Simulation summary

r²SCAN+rVV10 run on monoclinic Sr6Te3SeS2 (#12) finished: single-crystal elastic constant C44 = 36.5 GPa, single-crystal elastic constant C55 = 36.5 GPa, single-crystal elastic constant C66 = 27.5 GPa, single-crystal elastic constant C15 = -10.4 GPa, single-crystal elastic constant C25 = 10.4 GPa, single-crystal elastic constant C35 = 0.0 GPa
r²SCAN+rVV10 run on orthorhombic GaCaSb (#62) finished: single-crystal elastic constant C44 = 27.2 GPa, single-crystal elastic constant C55 = 32.4 GPa, single-crystal elastic constant C66 = 20.1 GPa
r²SCAN run on monoclinic Al2RuSc (#11) finished: single-crystal elastic constant C46 = 3.1 GPa
r²SCAN run on Ba2RhTiO6 (Fm-3m) finished: single-crystal elastic constant C11 = 305 GPa, single-crystal elastic constant C12 = 115 GPa, single-crystal elastic constant C44 = 108 GPa